| Crystal | Symmetry | System | Theory | Remark | Result |
|---|---|---|---|---|---|
| CuAg3Zn2Si2S8 | P1 | - | B1WC | - | theoretical band gap 2.43 eV |
| PbCd<sub>3</sub>S<sub>4</sub> | #6 | ε<sub>biax</sub> = +1.5% in the (001) plane | TM | doubtful: it relaxed to a cell whose proportions differ from the given one's by over 8% | theoretical band gap 1.19 eV |
| HfTi<sub>2</sub>Te<sub>6</sub> | #162 | ε<sub>biax</sub> = -2.4% in the (0001) plane | HSE06+D3(BJ) | doubtful: the average over energy may be far from the value at the Fermi level itself, and can even change the other way | density of states within about 0.2 eV of the Fermi level 0.257 states/eV per atom |
| ScCr<sub>2</sub>B<sub>6</sub> | #191 | - | r²SCAN+rVV10 | - | volume 8.4 Å³ per atom |
| B20 RuGe | P213 | +1.5% uniaxial strain along [001] | PET-OMat-S (machine-learned potential) | - | volume 14.7 Å³ per atom |
| Au1 Pd2 Te6 | P-31m | P-31m order with 33% unlike pairs | DFT (r2SCAN) | - | volume 25.3 Å³ per atom |
| ErMg<sub>2</sub>La | #225 | - | SevenNet-0 (machine-learned potential) | - | volume 28.7 Å³ per atom |
| MoSi<sub>4</sub>C<sub>5</sub> | #160 | ε<sub>biax</sub> = -1% in the (0001) plane | DFT (r2SCAN) | - | lattice constant a 3.060 Å; lattice constant c 39.41 Å; density 4.182 g/cm³; mean distance to the nearest neighbour 1.886 Å; shortest distance from Si to its first shell of neighbours 1.869 Å; longest distance from Si to its first shell of neighbours 1.912 Å |